DFT results

[DFT-PBEsol] TiTaSi4 (space group F222): near-Fermi-level density of states (DOS, window half-width ≈ 0.4 eV) = 0.285 states/eV per atom
[DFT (r2SCAN)] BaMg2Zn2Si3 (space group P-4m2): near-Fermi-level density of states (DOS, window half-width ≈ 0.4 eV) = 0.139 states/eV per atom